Simulation summary

Within RPBE-D3//r2SCAN+rVV10, Cr(CO)6 adsorbed on α-cristobalite SiO2(101) with 2.4 OSiMe3 and 2.4 OH per nm² (coverage 0.61 per nm², intact) (remark: not checked against measurements; one of several forms of this termination) is found to have an E_slab+ads − E_slab − E_ads,free of -0.48 eV.